Task: estimate the r2SCAN on HSE06 geometries result for Sc on Zr's site next to a vacancy of O in monoclinic ZrO2 [P21/c] (charge +2, spin 1/2, on the O site with 3 Zr at a mean 2.09 Å, about C1 symmetry, nucleus: Zr with 7 O at 2.05 to 2.36 Å, 2.36 Å from the atom with the most spin) (remark: the isotropic part is numerically unsure by about 3 MHz; the isotropic part lacks core polarization; in a test radical the isotropic part was over 25% off the all-electron value).
Answer: ⁹¹Zr Fermi contact term A_iso 7.23 MHz